Calculated properties

- KSbO2 [C2/c]: DFT (r2SCAN) self-trapping energy for holes 0.36 eV, self-trapped hole level depth 1.10 eV
- NaCl·H2O [Pmma]: r²SCAN+rVV10 self-trapping energy for holes 1.20 eV, self-trapped hole level depth 3.09 eV
- KMgCl3 [Pnma]: r²SCAN+rVV10 self-trapping energy for holes 0.81 eV, self-trapped hole level depth 2.46 eV, hole polaron hopping barrier 0.21 eV
- CsSnBr2Cl [Pnma]: r²SCAN+rVV10 self-trapping energy for holes 0.91 eV, self-trapped hole level depth 2.21 eV
- CaHfSiO5 [C2/c]: DFT (r2SCAN) self-trapping energy for holes 1.29 eV, self-trapped hole level depth 2.95 eV
- Li2WO4 [Fd-3m]: DFT (r2SCAN) self-trapping energy for holes 0.62 eV, self-trapped hole level depth 2.03 eV
- TlCaP3O9 [P-6c2]: DFT (r2SCAN) self-trapping energy for holes 0.83 eV, self-trapped hole level depth 2.18 eV
- α-PbO2-type stannic oxide: r²SCAN+rVV10 self-trapping energy for holes 0.65 eV, self-trapped hole level depth 1.79 eV
- CsMgCl3 [P63/mmc]: r²SCAN+rVV10 self-trapping energy for holes 0.78 eV, self-trapped hole level depth 2.45 eV
- 9R-barium metasilicate: DFT (r2SCAN) self-trapping energy for holes 0.55 eV, self-trapped hole level depth 2.00 eV
- AgMgCl3 [R-3]: DFT (r2SCAN) self-trapping energy for holes 0.77 eV, self-trapped hole level depth 1.74 eV, hole polaron hopping barrier 0.23 eV
- AlHF2 [C2/c]: r²SCAN+rVV10 self-trapping energy for holes 1.82 eV, self-trapped hole level depth 4.51 eV
- TlZrF5 [P21/c]: DFT (r2SCAN) self-trapping energy for holes 1.38 eV, self-trapped hole level depth 3.19 eV
- CsBi2F7 [Immm]: DFT (r2SCAN) self-trapping energy for holes 0.78 eV, self-trapped hole level depth 2.11 eV, hole polaron hopping barrier 0.26 eV
- scheelite-type silver perrhenate: DFT (r2SCAN) self-trapping energy for holes 0.25 eV, self-trapped hole level depth 0.78 eV
- TaOF3 [Cmcm]: r²SCAN+rVV10 self-trapping energy for holes 0.83 eV, self-trapped hole level depth 2.75 eV, hole polaron hopping barrier 0.16 eV
- PON [I-4m2]: DFT (r2SCAN) self-trapping energy for holes 0.54 eV, self-trapped hole level depth 1.51 eV